DFT results

beta-Li3O4P [Pmn21]
functional: PBE
static dielectric constant: 5.7